DFT results

crystal & case & functional & remark & equilibrium defect charge for any Fermi-level position within the band gap of monolayer MoS$_{2}$ [e] \\
\hline
an O vacancy near the interface of amorphous Al2O3 on monolayer MoS2 & 6.2 Å into the amorphous Al2O3 from interface 1, at a site bonded to 3 Al & TASK & one site in one model; shallow levels aren't counted; a nearby site is lower; a lower state of another sort isn't counted; includes a wider rearrangement of the stack; a lower structure may be missing & 2 \\
O vacancy in the near-interface region of amorphous SiO$_{2}$ on a single MoS$_{2}$ layer & 4.1 Å from interface 1 in a-SiO$_{2}$, coordinated by 2 Si & HISS & one site in one model; shallow levels aren't counted & 0.00 \\